Simulation summary

Ti4InGaC2 in R-3m
functional: PET-MAD-S 1.6 (machine-learned potential)
Voigt–Reuss–Hill shear modulus: 95.86 GPa
E_Hill: 232.1 GPa
elastic stiffness c11: 277.3 GPa
elastic stiffness c12: 73.66 GPa
elastic stiffness c13: 60.59 GPa
elastic stiffness c33: 259.1 GPa

BeCd₃SeTe₃ in Amm2, #38
functional: MACE-MPA-0+D3(BJ) (machine-learned potential)
Voigt–Reuss–Hill shear modulus: 14.84 GPa
E_Hill: 40.50 GPa
Poisson's ratio from the Hill-averaged bulk and shear moduli: 0.365
longitudinal sound speed in the polycrystalline material: 3.517 km s⁻¹
S-wave velocity of the polycrystalline material: 1.624 km s⁻¹
elastic-constant Debye temperature T_D: 175.7 K